Relaxed structures from a DFT study of Cl substituting for Si at the metastable form of the coincidence interface of Si-terminated NiSi2(111) with N-terminated TiN(111)

They can include metastable forms and reference structures, such as a clean host or a free molecule. Learned potentials proposed many of the starting structures, and made any amorphous part.

A periodic cell (ClN48Ni36Si71Ti36), relaxed in r2SCAN with the first 45 atoms held:
192
Lattice="9.52 3.2978 0 -7.616 6.5957 0 -0.0978 -0.2688 24.8727" pbc="T T T"
Ti 0.23 1.734 19.207
Ti 2.212 3.739 19.192
Ti -0.53 4.455 19.18
Ti 3.134 1.023 19.334
Ti -2.58 2.3 19.33
Ti -3.425 4.989 19.309
Ti -6.394 5.539 19.324
Ti 4.136 5.991 19.331
Ti 1.374 6.605 19.339
Ti 7.956 2.834 19.395
Ti 5.018 3.283 19.395
Ti -1.523 7.114 19.366
N 4.733 1.567 20.428
N 1.815 2.122 20.371
N -0.968 2.896 20.363
N 6.617 3.94 20.432
N 1.079 4.915 20.362
N 0.097 7.712 20.428
N 0.018 0.171 20.532
N 3.673 4.339 20.528
N -1.768 5.422 20.497
N -3.869 3.402 20.581
N -4.79 5.954 20.581
N 2.978 7.175 20.591
Si -5.063 4.414 21.464
Si 0.92 1.249 21.676
Si -1.271 4.122 21.666
Si 2.285 4.577 21.665
Si 6.45 4.294 22.107
Si 0.495 7.688 22.103
Si -3.096 7.839 22.106
Ni -3.22 3.271 22.644
Ni -4.995 6.576 22.648
Ni 2.54 6.683 22.647
Ni 0.652 3.313 22.863
Ni 8.339 3.252 22.881
Ni 4.474 3.402 22.885
Ni -1.339 6.583 22.905
Si -1.232 2.18 23.397
Si 2.574 2.246 23.407
Si 0.606 5.511 23.41
Si 6.363 2.216 23.459
Si -3.17 5.428 23.485
Si 4.391 5.565 23.486
Si 2.633 8.836 23.491
Si -3.085 3.577 0.076
Si -4.923 6.858 0.078
Si 2.669 6.928 0.08
Si 0.769 3.593 0.2
Si 4.541 3.64 0.218
Si 8.435 3.593 0.215
Si -1.169 6.842 0.231
Ni 2.684 2.442 0.928
Ni -1.177 2.508 0.918
Ni 6.476 2.497 0.925
Ni 0.796 5.823 0.936
Ni -3.071 5.746 0.991
Ni 4.547 5.835 0.987
Ni 2.717 9.087 0.991
Si 0.755 1.405 1.682
Si -1.124 4.695 1.686
Si 2.665 4.67 1.68
Si 6.462 4.705 1.692
Si -3.036 7.966 1.71
Si 0.782 8.006 1.708
Si -4.947 4.692 1.783
Si -1.141 2.506 3.245
Si 2.688 2.471 3.253
Si 6.489 2.504 3.264
Si -3.05 5.782 3.296
Si 0.786 5.812 3.259
Si 4.575 5.815 3.291
Si 2.699 9.088 3.296
Ni 0.76 1.409 4.001
Ni -1.114 4.709 4.007
Ni 2.675 4.664 3.995
Ni 6.49 4.707 4.018
Ni 0.779 8.011 4.044
Ni -4.936 4.696 4.138
Ni -3.017 7.983 4.052
Si -3.008 3.6 4.826
Si 0.771 3.591 4.807
Si 4.596 3.603 4.795
Si 8.392 3.612 4.823
Si -4.953 6.918 4.829
Si -1.109 6.896 4.829
Si 2.666 6.866 4.818
Si 2.679 4.669 6.341
Si 0.769 1.397 6.368
Si -1.106 4.715 6.359
Si 6.501 4.714 6.369
Si -3.007 8.008 6.393
Si 0.798 8.004 6.396
Si -4.939 4.702 6.456
Ni -2.979 3.61 7.126
Ni 0.76 3.588 7.102
Ni 4.616 3.619 7.086
Ni 8.39 3.62 7.125
Ni 2.665 6.823 7.099
Ni -4.955 6.939 7.13
Ni -1.087 6.896 7.142
Si 6.504 2.514 7.932
Si 2.706 2.61 7.931
Si -3.026 5.838 7.871
Si 4.613 5.799 7.928
Si 2.657 9.045 7.949
Si -1.079 2.467 8.037
Si 0.763 5.736 8.014
Si -2.827 3.648 9.446
Si 0.719 3.538 9.527
Si 4.72 3.649 9.541
Si 2.557 6.639 9.51
Si -4.806 7.281 9.49
Si 8.388 3.609 9.579
Si -1.096 6.924 9.555
Ni -3.019 6.041 10.091
Ni 6.548 2.473 10.169
Ni 2.775 2.842 10.216
Ni 4.755 5.774 10.185
Ni 2.464 8.813 10.19
Ni 0.837 1.291 10.261
Ni 0.614 5.671 10.292
Ni -1.211 2.529 10.409
Cl -4.696 4.747 10.67
Si 4.639 1.614 11.212
Si 6.557 4.437 11.343
Si -1.373 4.969 11.303
Si 0.554 7.82 11.281
Si 2.229 3.84 12.199
Si 0.227 1.709 12.281
Si -6.376 5.597 12.292
Si 4.205 6.016 12.299
N 4.71 1.645 12.987
N -1.828 5.367 12.985
N 3.014 7.216 13.042
N 0.141 7.725 13.021
N 1.783 2.305 13.101
N 6.636 3.948 13.077
N 3.685 4.493 13.089
N 1.084 4.866 13.141
N 0.107 0.107 13.156
N -3.936 3.231 13.248
N -4.923 6.057 13.201
N -0.876 2.659 13.251
Ti 6.349 2.166 14.145
Ti -0.28 6.041 14.117
Ti -3.185 6.568 14.092
Ti -2.253 3.792 14.185
Ti 3.541 2.707 14.328
Ti -1.356 1.064 14.362
Ti 0.596 3.358 14.433
Ti 5.407 4.878 14.392
Ti 2.5 5.56 14.438
Ti 1.542 8.268 14.379
Ti 1.637 0.62 14.481
Ti -5.034 4.432 14.451
N -1.572 7.137 15.423
N 3.246 1.087 15.549
N -0.656 4.437 15.517
N -3.446 4.956 15.522
N 0.299 1.662 15.614
N -2.561 2.193 15.57
N 7.903 2.743 15.56
N 5.083 3.251 15.551
N 2.25 3.856 15.582
N -6.355 5.525 15.624
N 4.116 6.049 15.627
N 1.245 6.636 15.559
Ti -1.908 5.508 16.715
Ti 0.004 0.008 16.842
Ti 4.769 1.633 16.782
Ti 1.933 2.206 16.814
Ti -0.97 2.747 16.794
Ti -3.825 3.295 16.824
Ti 6.64 3.831 16.835
Ti 3.819 4.413 16.835
Ti 0.958 4.994 16.787
Ti -4.719 6.053 16.81
Ti 0.025 7.711 16.795
Ti 2.865 7.189 16.857
N 1.583 0.549 18.036
N 3.534 2.699 18.049
N 0.635 3.315 17.963
N -2.222 3.892 18.012
N 2.564 5.506 18.036
N -0.29 6.1 18.03
N -1.328 1.118 18.056
N 6.351 2.198 18.111
N -5.066 4.416 18.079
N 5.391 4.934 18.085
N -3.133 6.599 18.059
N 1.573 8.274 18.087

A periodic cell (ClN48Ni36Si71Ti36), relaxed in r2SCAN with the first 45 atoms held:
192
Lattice="9.52 3.2978 0 -7.616 6.5957 0 -0.0978 -0.2688 24.8727" pbc="T T T"
Ti 0.23 1.734 19.207
Ti 2.212 3.739 19.192
Ti -0.53 4.455 19.18
Ti 3.134 1.023 19.334
Ti -2.58 2.3 19.33
Ti -3.425 4.989 19.309
Ti -6.394 5.539 19.324
Ti 4.136 5.991 19.331
Ti 1.374 6.605 19.339
Ti 7.956 2.834 19.395
Ti 5.018 3.283 19.395
Ti -1.523 7.114 19.366
N 4.733 1.567 20.428
N 1.815 2.122 20.371
N -0.968 2.896 20.363
N 6.617 3.94 20.432
N 1.079 4.915 20.362
N 0.097 7.712 20.428
N 0.018 0.171 20.532
N 3.673 4.339 20.528
N -1.768 5.422 20.497
N -3.869 3.402 20.581
N -4.79 5.954 20.581
N 2.978 7.175 20.591
Si -5.063 4.414 21.464
Si 0.92 1.249 21.676
Si -1.271 4.122 21.666
Si 2.285 4.577 21.665
Si 6.45 4.294 22.107
Si 0.495 7.688 22.103
Si -3.096 7.839 22.106
Ni -3.22 3.271 22.644
Ni -4.995 6.576 22.648
Ni 2.54 6.683 22.647
Ni 0.652 3.313 22.863
Ni 8.339 3.252 22.881
Ni 4.474 3.402 22.885
Ni -1.339 6.583 22.905
Si -1.232 2.18 23.397
Si 2.574 2.246 23.407
Si 0.606 5.511 23.41
Si 6.363 2.216 23.459
Si -3.17 5.428 23.485
Si 4.391 5.565 23.486
Si 2.633 8.836 23.491
Si -3.078 3.555 0.071
Si -4.918 6.841 0.074
Si 2.674 6.907 0.073
Si 0.772 3.567 0.195
Si 4.544 3.615 0.213
Si 8.437 3.567 0.209
Si -1.164 6.816 0.226
Ni 2.686 2.42 0.925
Ni -1.17 2.474 0.914
Ni 6.479 2.465 0.916
Ni 0.804 5.796 0.92
Ni -3.067 5.718 0.976
Ni 4.553 5.809 0.974
Ni 2.721 9.064 0.969
Si 0.765 1.371 1.679
Si 2.672 4.646 1.67
Si -1.118 4.663 1.659
Si 6.465 4.673 1.675
Si -3.036 7.935 1.691
Si 0.792 7.977 1.686
Si -4.947 4.665 1.761
Si -1.13 2.447 3.234
Si 2.692 2.432 3.245
Si 6.493 2.451 3.247
Si 0.797 5.764 3.236
Si -3.05 5.735 3.272
Si 4.582 5.772 3.271
Si 2.704 9.044 3.269
Ni 0.777 1.347 4.007
Ni 2.686 4.629 3.985
Ni 6.491 4.646 3.993
Ni -1.107 4.655 3.965
Ni -3.023 7.932 4.021
Ni 0.794 7.96 4.011
Ni -4.942 4.657 4.102
Si -3.011 3.548 4.76
Si 0.781 3.539 4.764
Si 4.598 3.541 4.777
Si 8.396 3.554 4.802
Si -1.105 6.844 4.76
Si 2.678 6.821 4.808
Si -4.934 6.858 4.841
Si -1.1 4.636 6.297
Si 2.695 4.599 6.329
Si 6.511 4.633 6.331
Si 0.795 1.317 6.37
Si -4.943 4.645 6.412
Si -3 7.936 6.359
Si 0.815 7.943 6.35
Ni -3 3.544 7.025
Ni 0.775 3.515 7.039
Ni -1.072 6.827 7.036
Ni 4.621 3.533 7.072
Ni 8.4 3.538 7.112
Ni 2.683 6.771 7.107
Ni -4.904 6.857 7.172
Si 6.509 2.444 7.912
Si -2.97 5.749 7.874
Si 0.777 5.686 7.92
Si 4.607 5.704 7.888
Si 2.682 8.992 7.907
Si -1.103 2.412 7.955
Si 2.728 2.489 7.953
Si -3.053 3.509 9.294
Si 0.823 3.47 9.377
Si -1.097 6.929 9.372
Si 4.682 3.565 9.55
Si 2.638 6.677 9.513
Si 8.398 3.497 9.593
Si -4.904 7.018 9.607
Ni -3.011 5.882 10.111
Ni 2.637 8.831 10.147
Ni 0.767 1.337 10.239
Ni -1.345 2.393 10.241
Ni 6.515 2.401 10.153
Ni 2.78 2.694 10.237
Ni 0.707 5.661 10.164
Ni 4.688 5.726 10.176
Si -4.837 4.658 10.562
Cl -1.164 4.624 11.017
Si 4.601 1.536 11.236
Si 0.551 7.785 11.239
Si 6.521 4.351 11.324
Si 2.235 3.866 12.194
Si 0.23 1.707 12.271
Si -6.285 5.559 12.302
Si 4.23 6.11 12.292
N 4.698 1.656 13.011
N 0.142 7.717 12.993
N 0.14 0.089 13.111
N 1.786 2.318 13.106
N 6.633 3.939 13.071
N 3.692 4.537 13.066
N 3.005 7.223 13.092
N -0.876 2.657 13.239
N 1.08 4.882 13.153
N -4.891 6.055 13.248
N -3.92 3.264 13.269
N -1.921 5.477 13.313
Ti 6.348 2.182 14.15
Ti -0.313 6.052 14.105
Ti -3.18 6.587 14.14
Ti -2.244 3.825 14.173
Ti 3.532 2.74 14.332
Ti -1.352 1.063 14.358
Ti 0.594 3.373 14.42
Ti 5.406 4.885 14.379
Ti 2.513 5.561 14.447
Ti 1.541 8.274 14.358
Ti 1.629 0.634 14.484
Ti -5.037 4.442 14.507
N -0.649 4.437 15.542
N -1.565 7.167 15.476
N 3.231 1.107 15.572
N 0.296 1.667 15.61
N -2.559 2.201 15.568
N 7.905 2.748 15.555
N 5.085 3.266 15.553
N 2.245 3.862 15.581
N -3.457 4.963 15.58
N -6.363 5.533 15.631
N 4.118 6.052 15.637
N 1.246 6.644 15.558
Ti -1.907 5.516 16.749
Ti 0.003 0.005 16.837
Ti 4.765 1.649 16.795
Ti 1.921 2.224 16.821
Ti -0.968 2.744 16.797
Ti -3.826 3.282 16.842
Ti 6.642 3.831 16.835
Ti 3.819 4.42 16.831
Ti 0.963 4.995 16.79
Ti -4.734 6.068 16.842
Ti 0.029 7.727 16.805
Ti 2.867 7.197 16.869
N 1.575 0.559 18.042
N 0.628 3.324 17.969
N -2.221 3.889 18.018
N 2.566 5.507 18.04
N -0.283 6.105 18.035
N -1.33 1.118 18.056
N 6.351 2.196 18.115
N 3.527 2.706 18.054
N -5.062 4.419 18.085
N 5.391 4.928 18.09
N -3.136 6.607 18.069
N 1.575 8.28 18.093

A slab (ClN48Ni36Si71Ti36), relaxed in r2SCAN with the first 45 atoms held:
192
Lattice="9.52 3.2978 0 -7.616 6.5957 0 0 0 37.06" pbc="T T F"
Ti 0.23 1.734 12.432
Ti 2.212 3.739 12.417
Ti -0.53 4.455 12.404
Ti -3.425 4.989 12.533
Ti -6.394 5.539 12.548
Ti -2.58 2.3 12.554
Ti 7.956 2.834 12.62
Ti 5.018 3.283 12.619
Ti 4.136 5.991 12.556
Ti 1.374 6.605 12.563
Ti -1.523 7.114 12.591
Ti -4.482 7.619 12.559
N 1.815 2.122 13.595
N -0.968 2.896 13.588
N 1.079 4.915 13.586
N 6.617 3.94 13.657
N -1.768 5.422 13.721
N 0.097 7.712 13.653
N -2.883 8.163 13.653
N 0.018 0.171 13.757
N -3.869 3.402 13.806
N 3.673 4.339 13.753
N -4.79 5.954 13.805
N 2.978 7.175 13.816
Si -5.063 4.414 14.689
Si 0.92 1.249 14.901
Si -1.271 4.122 14.89
Si 2.285 4.577 14.89
Si 6.45 4.294 15.331
Si 0.495 7.688 15.328
Si -3.096 7.839 15.33
Ni -3.22 3.271 15.869
Ni -4.995 6.576 15.873
Ni 2.54 6.683 15.871
Ni 0.652 3.313 16.087
Ni 8.339 3.252 16.106
Ni 4.474 3.402 16.109
Ni -1.339 6.583 16.13
Si -1.232 2.18 16.622
Si 2.574 2.246 16.631
Si 0.606 5.511 16.635
Si 6.363 2.216 16.683
Si -3.17 5.428 16.709
Si 4.391 5.565 16.71
Si 2.633 8.836 16.715
N 0.004 0.007 6.516
N 4.776 1.659 6.526
N 1.918 2.204 6.501
N -0.951 2.757 6.5
N -3.806 3.308 6.519
N 6.666 3.854 6.528
N 3.822 4.407 6.516
N 0.964 4.966 6.5
N -1.897 5.514 6.512
N -4.75 6.053 6.518
N 2.866 7.162 6.52
N 0.007 7.715 6.527
Ti 1.592 0.561 7.322
Ti -1.262 1.108 7.331
Ti 3.501 2.761 7.33
Ti 0.643 3.31 7.298
Ti -2.212 3.861 7.318
Ti -5.069 4.409 7.335
Ti 5.408 4.957 7.342
Ti 2.549 5.506 7.322
Ti -0.311 6.06 7.326
Ti -3.167 6.612 7.337
Ti 1.592 8.252 7.342
Ti 6.355 2.21 7.362
N 0.315 1.654 8.839
N 2.24 3.852 8.838
N -0.625 4.42 8.835
N -2.549 2.211 8.867
N 7.933 2.769 8.886
N 5.084 3.298 8.885
N -3.481 4.961 8.879
N -6.343 5.509 8.883
N 4.133 6.053 8.883
N 1.288 6.622 8.866
N -1.567 7.162 8.881
N -4.426 7.69 8.865
Ti 0.003 0.01 10.014
Ti 1.913 2.192 9.978
Ti -0.96 2.765 9.973
Ti -3.813 3.312 10.035
Ti 3.82 4.407 10.013
Ti 0.976 4.97 9.973
Ti -1.896 5.513 9.998
Ti -4.752 6.046 10.036
Ti 2.873 7.166 10.043
Ti 6.653 3.863 10.066
Ti 0.024 7.722 10.061
Ti -2.845 8.24 10.06
N 1.581 0.55 11.249
N 0.642 3.308 11.178
N -2.215 3.877 11.238
N 2.562 5.499 11.249
N 6.355 2.213 11.345
N 3.509 2.708 11.267
N -5.07 4.408 11.297
N 8.212 4.427 11.269
N 5.385 4.945 11.3
N -0.27 6.092 11.258
N -3.146 6.6 11.29
N 1.592 8.277 11.3
Si -3.191 3.296 18.177
Si -5.032 6.577 18.18
Si 2.566 6.647 18.179
Si 0.657 3.312 18.301
Si 8.321 3.316 18.314
Si 4.427 3.358 18.317
Si -1.277 6.562 18.33
Ni -1.287 2.226 19.03
Ni 2.568 2.162 19.034
Ni 6.36 2.217 19.016
Ni 0.687 5.543 19.029
Ni -3.181 5.463 19.077
Ni 4.438 5.551 19.085
Ni 2.594 8.807 19.084
Si 0.643 1.118 19.797
Si -1.236 4.417 19.786
Si 2.551 4.394 19.781
Si 6.348 4.421 19.798
Si -3.15 7.679 19.804
Si 0.662 7.724 19.806
Si -5.065 4.415 19.863
Si -1.258 2.216 21.361
Si 2.57 2.182 21.363
Si 6.36 2.215 21.36
Si -3.169 5.488 21.381
Si 0.668 5.53 21.354
Si 4.458 5.53 21.39
Si 2.564 8.803 21.39
Ni 0.645 1.11 22.136
Ni -1.228 4.429 22.11
Ni 2.558 4.388 22.103
Ni 6.366 4.414 22.134
Ni -3.14 7.679 22.139
Ni 0.636 7.725 22.149
Ni -5.072 4.421 22.203
Si -3.141 3.327 22.897
Si 0.65 3.307 22.893
Si 4.466 3.292 22.887
Si 8.268 3.318 22.938
Si 2.536 6.595 22.898
Si -5.061 6.624 22.955
Si -1.243 6.605 22.957
Si 2.555 4.382 24.447
Si 0.651 1.095 24.503
Si -5.085 4.438 24.519
Si -1.242 4.424 24.463
Si 6.38 4.414 24.473
Si -3.136 7.687 24.494
Si 0.64 7.722 24.501
Ni -3.144 3.349 25.18
Ni 0.649 3.295 25.187
Ni 4.48 3.288 25.171
Ni 2.516 6.58 25.184
Ni 8.27 3.319 25.266
Ni -5.055 6.635 25.282
Ni -1.236 6.596 25.295
Si 4.458 5.507 25.881
Si -1.293 2.214 26.032
Si 2.553 8.79 26.04
Si 2.586 2.231 26.076
Si 6.386 2.218 26.066
Si -3.168 5.537 26.096
Si 0.654 5.474 26.076
Si 0.588 3.195 27.47
Si 4.527 3.329 27.55
Si -3.209 3.398 27.553
Si 2.511 6.545 27.595
Si -1.226 6.6 27.706
Si 8.352 3.345 27.834
Si -5.132 6.72 27.795
Ni 4.465 5.528 28.058
Ni 6.395 2.221 28.325
Ni -1.443 2.301 28.295
Ni 2.588 8.666 28.27
Ni 2.682 2.398 28.361
Ni 0.66 5.376 28.367
Ni -3.189 5.57 28.382
Ni 0.645 1.216 28.682
Si -1.338 4.437 29.09
Si 0.675 7.666 29.124
Si -3.125 7.777 29.073
Si 6.246 4.46 29.152
Si 4.457 7.623 29.155
Si 2.735 4.55 29.28
Si 0.748 3.156 29.925
Si 4.532 5.582 30.514
Cl 0.647 7.644 31.203

A slab (ClN48Ni36Si71Ti36), relaxed in r2SCAN with the first 45 atoms held:
192
Lattice="9.52 3.2978 0 -7.616 6.5957 0 0 0 37.06" pbc="T T F"
Ti 0.23 1.734 12.432
Ti 2.212 3.739 12.417
Ti -0.53 4.455 12.404
Ti -3.425 4.989 12.533
Ti -6.394 5.539 12.548
Ti -2.58 2.3 12.554
Ti 7.956 2.834 12.62
Ti 5.018 3.283 12.619
Ti 4.136 5.991 12.556
Ti 1.374 6.605 12.563
Ti -1.523 7.114 12.591
Ti -4.482 7.619 12.559
N 1.815 2.122 13.595
N -0.968 2.896 13.588
N 1.079 4.915 13.586
N 6.617 3.94 13.657
N -1.768 5.422 13.721
N 0.097 7.712 13.653
N -2.883 8.163 13.653
N 0.018 0.171 13.757
N -3.869 3.402 13.806
N 3.673 4.339 13.753
N -4.79 5.954 13.805
N 2.978 7.175 13.816
Si -5.063 4.414 14.689
Si 0.92 1.249 14.901
Si -1.271 4.122 14.89
Si 2.285 4.577 14.89
Si 6.45 4.294 15.331
Si 0.495 7.688 15.328
Si -3.096 7.839 15.33
Ni -3.22 3.271 15.869
Ni -4.995 6.576 15.873
Ni 2.54 6.683 15.871
Ni 0.652 3.313 16.087
Ni 8.339 3.252 16.106
Ni 4.474 3.402 16.109
Ni -1.339 6.583 16.13
Si -1.232 2.18 16.622
Si 2.574 2.246 16.631
Si 0.606 5.511 16.635
Si 6.363 2.216 16.683
Si -3.17 5.428 16.709
Si 4.391 5.565 16.71
Si 2.633 8.836 16.715
N 0.004 0.007 6.516
N 4.776 1.659 6.526
N 1.918 2.204 6.501
N -0.951 2.757 6.5
N -3.806 3.308 6.519
N 6.666 3.854 6.528
N 3.822 4.407 6.516
N 0.963 4.966 6.5
N -1.897 5.514 6.512
N -4.75 6.053 6.518
N 2.866 7.162 6.52
N 0.007 7.715 6.527
Ti 1.592 0.561 7.323
Ti -1.262 1.108 7.331
Ti 3.501 2.761 7.33
Ti 0.643 3.309 7.298
Ti -2.212 3.861 7.318
Ti -5.069 4.409 7.335
Ti 5.408 4.957 7.342
Ti 2.549 5.506 7.323
Ti -0.311 6.059 7.326
Ti -3.167 6.612 7.337
Ti 1.592 8.252 7.343
Ti 6.355 2.21 7.362
N 0.315 1.654 8.839
N 2.24 3.852 8.839
N -0.625 4.42 8.835
N -2.549 2.211 8.867
N 7.932 2.768 8.886
N 5.084 3.298 8.886
N -3.481 4.96 8.879
N -6.343 5.509 8.884
N 4.133 6.053 8.883
N 1.289 6.622 8.867
N -1.567 7.162 8.881
N -4.426 7.69 8.865
Ti 0.003 0.01 10.014
Ti 1.914 2.192 9.978
Ti -0.959 2.765 9.974
Ti -3.813 3.312 10.035
Ti 3.82 4.407 10.013
Ti 0.975 4.97 9.973
Ti -1.896 5.514 9.998
Ti -4.751 6.046 10.036
Ti 2.873 7.166 10.043
Ti 6.653 3.863 10.067
Ti 0.024 7.722 10.062
Ti -2.845 8.24 10.06
N 1.581 0.55 11.249
N 0.642 3.307 11.178
N -2.216 3.877 11.239
N 2.562 5.499 11.249
N 6.355 2.213 11.346
N 3.509 2.708 11.268
N -5.07 4.408 11.297
N 8.212 4.426 11.269
N 5.385 4.946 11.3
N -0.27 6.092 11.259
N -3.146 6.6 11.29
N 1.592 8.277 11.301
Si -3.194 3.295 18.176
Si -5.03 6.579 18.181
Si 2.567 6.647 18.179
Si 0.658 3.311 18.301
Si 8.32 3.314 18.314
Si 4.428 3.358 18.317
Si -1.274 6.559 18.331
Ni -1.289 2.225 19.021
Ni 2.568 2.167 19.035
Ni 6.359 2.214 19.013
Ni 0.69 5.539 19.029
Ni -3.18 5.46 19.075
Ni 4.436 5.548 19.087
Ni 2.595 8.809 19.079
Si 0.642 1.121 19.793
Si -1.235 4.413 19.784
Si 2.552 4.396 19.796
Si 6.35 4.418 19.797
Si -3.152 7.677 19.802
Si 0.663 7.722 19.802
Si -5.067 4.413 19.863
Si -1.253 2.215 21.352
Si 2.57 2.192 21.365
Si 6.358 2.21 21.356
Si -3.17 5.483 21.379
Si 0.672 5.525 21.356
Si 4.462 5.528 21.394
Si 2.564 8.801 21.385
Ni 0.65 1.113 22.127
Ni -1.227 4.423 22.108
Ni 2.562 4.397 22.134
Ni 6.376 4.409 22.132
Ni -3.148 7.675 22.135
Ni 0.637 7.718 22.137
Ni -5.075 4.417 22.201
Si -3.143 3.325 22.889
Si 0.65 3.304 22.904
Si 4.474 3.287 22.888
Si 8.278 3.308 22.938
Si -1.245 6.604 22.946
Si 2.532 6.609 22.928
Si -5.065 6.617 22.957
Si 0.655 1.099 24.483
Si -5.086 4.433 24.513
Si -1.238 4.418 24.456
Si 2.56 4.398 24.475
Si 6.388 4.407 24.462
Si -3.149 7.686 24.482
Si 0.633 7.715 24.488
Ni -3.145 3.346 25.175
Ni 0.654 3.293 25.216
Ni 4.497 3.285 25.178
Ni 2.51 6.622 25.24
Ni 8.291 3.304 25.267
Ni -5.071 6.623 25.292
Ni -1.253 6.596 25.282
Si 4.457 5.506 25.874
Si -1.294 2.209 26.012
Si 2.599 2.23 26.057
Si -3.18 5.526 26.092
Si 0.642 5.476 26.082
Si -1.219 8.807 26.073
Si 2.561 8.814 26.141
Si 0.589 3.126 27.511
Si -3.209 3.366 27.533
Si 4.541 3.294 27.558
Si 2.517 6.553 27.622
Si 8.341 3.337 27.703
Si -1.258 6.556 27.658
Si -5.126 6.713 27.735
Ni 4.46 5.491 28.045
Ni -1.454 2.253 28.267
Ni 2.689 2.351 28.335
Ni 0.652 5.357 28.383
Ni -3.198 5.539 28.383
Ni 2.581 8.671 28.44
Ni -1.201 8.782 28.356
Ni 0.636 1.206 28.876
Si -1.349 4.385 29.096
Si 6.241 4.436 29.147
Si 4.521 7.545 29.141
Si 0.602 7.586 29.052
Si -3.139 7.742 29.093
Si 2.729 4.497 29.258
Si 0.728 3.233 29.975
Si 4.515 5.527 30.512
Cl -7.045 6.353 30.596
